First-principles data

Crystal	Symmetry	Functional	σ(E_ads) of COOH from the BEEF-vdW ensemble [eV]	BEEF-vdW error estimate for the adsorption energy of COOH relative to that of HCOO [eV]	σ(E_ads) of HCOO from the BEEF-vdW ensemble [eV]
MgAg8Cd3In4 (110)	Pm-3m	the study of adsorption in BEEF-vdW (on RPBE's structures)	0.27	0.19	0.31
Au8In3Sn (10-1)	Cm	the study of adsorption in BEEF-vdW (on RPBE's structures)	0.27	0.17	0.28